formula, space group, case, functional, remark, result, experimental value
clean TiN(100) surface, -, "reaction OctSH → C8H17S* + H* (by S-H scission, on the surface's metal atoms; OctSH = 1-octanethiol), 1.78 nm² cell", rev-vdW-DF2//r²SCAN+rVV10, r2SCAN+rVV10 missed its lab check on barriers; a structure isn't fully relaxed; crowded by its periodic images, E_a from the adsorbed state 0.70 eV; transition-state energy relative to the separated reactants -0.61 eV, -
amorphous InZnO_x (In/Zn = 1/2), -, "Zn atom (bonded to 4 O; 3.78 Å from the defect) at an O vacancy (charge 0; the missing O was bonded to 2 In and 2 Zn; nearest metals Zn at 1.7 Å, In at 1.8 Å, In at 2.1 Å, Zn at 2.9 Å and Zn at 3.5 Å)", LAK on r²SCAN geometries, such values missed their lab check; a learned potential made the glass; it may ionize in a larger cell, ⁶⁷Zn quadrupolar coupling constant C_Q 19.5 MHz, -
amorphous GaZnO_x (Ga/Zn = 5/1), -, "O atom (bonded to 2 Ga and 1 Zn; to 3 Ga and 1 Zn without the defect; 3.19 Å from the defect) at an O vacancy (charge 0; the missing O was bonded to 2 Ga and 2 Zn; nearest metals Zn at 1.6 Å, Ga at 1.6 Å, Zn at 2.2 Å, Ga at 2.3 Å and Ga at 3.2 Å)", HSE06 on r²SCAN geometries, such values missed their lab check; a learned potential made the glass, ¹⁷O quadrupolar coupling constant C_Q 5.38 MHz, -
elementary step AlCl4* + * → AlCl3* + Cl* on Al3Ti(110) with Al termination, -, -, r²SCAN+rVV10//rev-vdW-DF2, the same calculation in rev-vdW-DF2 missed its lab check, activation energy (E_a) relative to the adsorbed reactant state 0.02 eV, -
the gas-phase reaction Si2Cl6 + H2O → SiCl3(OH) + SiHCl3, -, -, ωB97M-V//PBE0-D3(BJ), not checked against measurements, ΔH(298 K) of reaction -113.7 kJ/mol; G(products) − G(reactants) at 298 K and 1 bar -123 kJ/mol; G(products) − G(reactants) at 500 K and 1 bar -132 kJ/mol; G(products) − G(reactants) at 700 K and 1 bar -142 kJ/mol, -
amorphous In-Zn oxide (In:Zn = 1:5), -, "Zn atom (bonded to 5 O; 2.37 Å from the defect) at interstitial H (charge +1; as a hydroxyl; nearest metals Zn at 2.3 Å, Zn at 2.4 Å, Zn at 2.4 Å, Zn at 2.5 Å and Zn at 2.9 Å)", r2SCAN meta-GGA, "not checked against measurements; a learned potential made the glass; includes a lasting rearrangement of the glass; without the cell's charged background, about 0.2 eV higher per unit of positive charge; with the core hole its sign may differ", "Zn 1s binding energy shift without final-state effects, relative to the Zn average in the defect-free film -0.30 eV; initial-state Zn 1s core-level binding energy shift relative to the same atom in the defect-free structure -0.09 eV", -
amorphous InZnO_x (In/Zn = 2/1), -, "O atom (neighbours Zn at 2.00 Å (which has 4 O), Zn at 2.02 Å (5 O), In at 2.11 Å (6 O), In at 2.19 Å (6 O)), defect-free, quenched sample 1", r²SCAN ΔSCF, not checked against measurements; a learned potential made the glass, O 1s BE shift vs. mean O BE of the defect-free film -0.12 eV, -
wurtzite AlN with B on 4.17% of the cation sites, -, "stress-free, one quasi-random Al46B2N48 cell", r2SCAN meta-GGA, -, v_L along c at constant D 11.26 km/s, -
HfSiO4, I41/amd, "P on Si's site, charge -1, Cs symmetry", r2SCAN meta-GGA, -, average distance between the defect P atom and 3 neighboring O atoms 1.581 angstrom; total spin moment m_spin 0 μB, -
trigonal yttrium oxyfluoride, -, S_O defect, r²SCAN with HSE06 band edges, the host's gap may be too narrow; the carriers probably lie mostly on the host's atoms, (0/+2) defect level above the top of the valence band 1.86 eV; (0/+2) defect level below the bottom of the conduction band 4.78 eV, -
asymmetric 101° grain boundary (-1 -2 0)/(0 2 1) in C49 ZrSi2, -, -, r²SCAN + Landauer transport, this method missed its lab check on pure metals' clean boundaries; a form of nearly equal energy has another resistance; may not be converged, ASR (area-specific resistance) 5.81 fΩ m²; mean electron reflectance with the (-1 -2 0) grain as the incident side 62.8 %; mean electron reflectance with the (0 2 1) grain as the incident side 68.1 %; Landauer–Büttiker conductance per unit area 0.1127 ×10¹⁵ S/m², -
diamond cubic silicon, -, Re_Si defect, DD-RSH-CAM, "spin-orbit coupling matters here, and is left out; less sure for a partly filled d or f shell", (-1/0) defect level above the top of the valence band 0.43 eV; (-1/0) defect level below the bottom of the conduction band 0.66 eV, "Si (Fd-3m): defect level below the conduction band = 0.07 eV (single crystal, for Re, acceptor, DLTS)"
NHNH adsorbed on the Mo/N-terminated (001) surface of β-Mo2N, -, -, r²SCAN+rVV10//rev-vdW-DF2, the same calculation in rev-vdW-DF2 missed its lab check on binding energies, "adsorption Gibbs free energy ΔG_ads(T, p) at T = 200 °C and p = 10 Pa, harmonic approximation -2.47 eV; adsorption Gibbs free energy ΔG_ads(T, p) at T = 300 °C and p = 10 Pa, harmonic approximation -2.20 eV; adsorption Gibbs free energy ΔG_ads(T, p) at T = 400 °C and p = 10 Pa, harmonic approximation -1.94 eV", -
amorphous InGaZnO4 of low density (5.53 g/cm³), -, "O atom (of a hydroxyl; neighbours In at 2.12 Å (which has 6 O), In at 2.23 Å (5 O), In at 2.58 Å (5 O); H at 0.978 Å; 0.98 Å from the defect) at interstitial H (charge -1; as a hydroxyl; nearest metals Ga at 2.4 Å, In at 2.6 Å, In at 2.7 Å, Ga at 2.7 Å and Ga at 2.9 Å)", LAK ΔSCF on r²SCAN geometries, "a learned potential made the glass; metals trap two of the electrons, and in HSE06 such forms are almost never as stable as charge +1; without the cell's charged background, about 0.2 eV higher per unit of positive charge", O 1s BE shift vs. mean O BE of the defect-free film 0.75 eV, -
clean RuAl(110) surface, -, "surface Ru atom (bonded to 6 Al and 4 Ru, and to Si of the adsorbate; 0.1 Å below the adsorbate-free surface's top heavy atom) beside intact adsorbed SiF4, coverage 1.00 per nm²", PBEsol ΔSCF on r²SCAN+rVV10 geometries, "its lab check passed, but had no case like this; partly dissociated, with a bond stretched by over 18%; its calibration, in a metal, may not carry over; at best metastable, as a reacted form is lower", Ru 3d5/2 XPS peak position on a Fermi-referenced binding-energy scale calibrated with one measured line 278.76 eV, -
substitutional Al at a lattice site 4.0 Å below the stepped Mo(321) surface, -, -, r²SCAN+rVV10 on rescaled rev-vdW-DF2 geometries, the same calculation in rev-vdW-DF2 missed its lab check on pure metals, energy to replace one molybdenum atom with aluminum using the elemental solids as reservoirs -0.56 eV, -
3C-silicon carbide, "F-43m, No. 216", "Ti_Si defect, neutral, 1e20 defects/cm³", HSE06 (partly with r²SCAN force constants) + T-matrix and Boltzmann transport, "the same calculation in r2SCAN missed its lab check; may not be converged in the phonon mesh; from a small supercell, whose images affect the defect strongly", κ_lat(200 K) 442 W/mK; κ_lat(400 K) 221 W/mK; κ_lat(600 K) 152 W/mK, -
Co2Al9, "P21/c, No. 14", "r2SCAN structure, axes a < b < c", r2SCAN meta-GGA, -, v_F (Fermi-surface average) 5.40 ×10⁵ m/s, -
monoclinic HfO2, P21/c, "Ba on Hf's site, net spin 1 μB at charge -1 and 0 μB at charge -2", DD-r²SCAN, one charge is never the lowest (negative U); such values missed their lab check, "ΔE_rel at q = -1, initial geometry q = -2 1.31 eV; Huang–Rhys factor in charge state -1, starting from the geometry of charge state -2 53; 1D effective phonon energy ħΩ, charge -1, -1/-2 CCD 21 meV; ΔE_rel at q = -2, initial geometry q = -1 1.69 eV; Huang–Rhys factor in charge state -2, starting from the geometry of charge state -1 68; 1D effective phonon energy ħΩ, charge -2, -1/-2 CCD 22 meV", -
titanium aluminide, "P4/mmm, No. 123", "freestanding (110) thin film (t = 0.7 nm), indices of the four-atom cell, 5 atomic layers, both faces Al-terminated, 300 K, current along [001]", r2SCAN meta-GGA, "not checked against measurements; magnetic here, unlike the bulk, perhaps spuriously; functionals differ widely on its moments", ballistic Landauer conductance per unit width at μ − E_F = -0.2 eV 4.81 G₀/nm; ballistic Landauer conductance per unit width at μ − E_F = -0.1 eV 4.59 G₀/nm; ballistic Landauer conductance per unit width at μ − E_F = +0.1 eV 4.65 G₀/nm; ballistic Landauer conductance per unit width at μ − E_F = +0.2 eV 5.08 G₀/nm, -
tantalum disilicide, "P6222, No. 180", off-center O on the Si site, PBEsol + defect scattering theory, not checked against measurements; another form has nearly the same energy, direction-averaged residual resistivity per atomic percent in the dilute limit 49.4 μΩ cm per at.%, -
the gas-phase dissociative ionization e⁻ + ZrCl4(NCMe) → ZrCl4⁺ + MeCN + 2 e⁻, -, NCMe: acetonitrile, r²SCAN-D4//ωB97X-D3(BJ), not checked against measurements, "E_th (thermochemical, 0 K) 11.78 eV", -
"Mg+Ta co-substituted ZrO2 with the tetragonal P42/nmc structure (cation-site fractions: 3.12% Mg, 6.25% Ta)", -, "stress-free, one quasi-random Zr29Ta2MgO64 cell", r²SCAN+rVV10, -, unit-cell volume per cation site 33.43 Å3, -
surface step RhF2* + H* → RhF* + HF* on the Al/Rh-terminated (110) face of RhAl, -, -, harmonic transition-state theory on RPBE//rev-vdW-DF2, "only an estimate, as no saddle converged; further bonds break past the saddle", "log10 of the forward reaction rate per site in s⁻¹ at unit coverages and 200 °C -0.4; log10 of the forward reaction rate per site in s⁻¹ at unit coverages and 300 °C 2.2; log10 of the forward reaction rate per site in s⁻¹ at unit coverages and 400 °C 4.0; common logarithm of the rate constant of the back reaction in s⁻¹ per site, at 300 °C and unit coverages 7.7", -
[Ti(C2H4NO2)2(OH)2]⁰(aq), -, "distorted octahedral, singlet, ligand bound by 2 amine N and 2 carboxyl O; ligand, in any protonation state: glycinate", ωB97M-V/SMD//B3LYP-D4 with no outer waters, -, highest occupied MO energy -10.372 eV; energy of the lowest unoccupied molecular orbital (which may be diffuse) 0.350 eV; solvation energy ΔE_solv in implicit solvent -193.0 kJ/mol; electric dipole moment 19.17 D, -
"O2 on mono-H-terminated Ge(100)-(2×1), both dimer atoms carrying one H each", -, "coverage 0.78 per nm², intact", RPBE-D3//r²SCAN+rVV10, "not checked against measurements; at best metastable, as a reacted form is lower in r2SCAN+rVV10; a bond of the surface opens", "energy of adsorption, negative when adsorption is favorable -0.93 eV", -
Ga2O3 with an amorphous structure, -, "O atom (bonded to 3 Ga; 3.29 Å from the defect) at interstitial H (charge -1; as H on metal; nearest metals Ga at 1.5 Å, Ga at 3.0 Å, Ga at 3.1 Å, Ga at 3.1 Å and Ga at 3.2 Å)", r2SCAN meta-GGA, such values missed their lab check; a learned potential made the glass; usually not the lowest form at this charge, ¹⁷O quadrupolar coupling constant C_Q 5.86 MHz; EFG asymmetry parameter η 0.47, -
zincite (zinc oxide), -, "H_i–H_i complex, charge 0, C3v symmetry, local vibrational mode: the highest of 3, mainly a stretch of H-H", r2SCAN meta-GGA, -, fractional contribution to the mode's kinetic energy from the defect's other hydrogen atom 0.51; mode kinetic energy fraction on one of the two defect H atoms 0.49; polar angle θ of the displacement relative to c (other H of the two in the defect) 1 deg, -
OH-terminated amorphous SiO2 (4.1 OH nm⁻²), -, "reaction [C4H7O2]* + Ru(EtCp)2 → EtCp* + [C4H7O2]Ru(EtCp) (Ru(EtCp)2 = bis(ethylcyclopentadienyl)ruthenium) at a full inhibitor layer of butanoic acid (bound by nPrCOOH + OH* → C4H7O2* + H2O; 3.4 per nm²), 1.45 nm² cell", HSE06-D3(BJ)//r²SCAN+rVV10, "not checked against measurements; a higher saddle may lie on the way; from a constrained structure, not a true saddle; one patch of a glass that a learned potential made; the slab has a lower form", transition-state energy relative to the separated reactants 3.48 eV; E_a from the adsorbed state 4.38 eV, -
"FE PbTiO3 (tetragonal, P4mm, (001) orientation) between the Co-terminated faces of two CoAl(001) electrodes shorted together", -, "17 cation planes thick, ending in TiO2, CsCl-type CoAl strained to fit the film, abrupt single-domain model, planes counted from the interface that the polarization points away from", r²SCAN+rVV10, not checked against measurements, average cation charge from Bader analysis in cation layer 7 2.30 e; average cation charge from Bader analysis in cation layer 8 1.43 e; average cation charge from Bader analysis in cation layer 9 2.30 e; average cation charge from Bader analysis in cation layer 10 1.43 e; average cation charge from Bader analysis in cation layer 11 2.30 e; average cation charge from Bader analysis in cation layer 12 1.43 e, -
monoclinic ZrO2, P21/c, "Sb on Zr's site, charge 0, spin 1/2, about C1 symmetry, nucleus: Sb with 6 O at 2.01 to 2.30 Å, part of the defect and with the most spin", PBEsol on HSE06 geometries, this charge is never the stable one, ¹²¹Sb nuclear quadrupole coupling constant 104 MHz; spin-up minus spin-down electron count in the atom's Voronoi cell 0.290 electrons, -
the reaction CO2* → CO* + O* on Al/Ni-terminated NiAl(110) precovered with 4.3 CO per nm², -, 0.94 nm² cell, harmonic transition-state theory on r²SCAN+rVV10//rev-vdW-DF2, the same calculation in rev-vdW-DF2 missed its lab check on clean surfaces' barriers; the saddle is mainly another motion than the bond's breaking, "log10 k_fwd (s⁻¹) at 200 °C 7.4; log10 k_fwd (s⁻¹) at 300 °C 8.3; log10 k_fwd (s⁻¹) at 400 °C 9.0; common logarithm of the rate constant of the back reaction in s⁻¹ per site, at 300 °C and unit coverages -1.6", -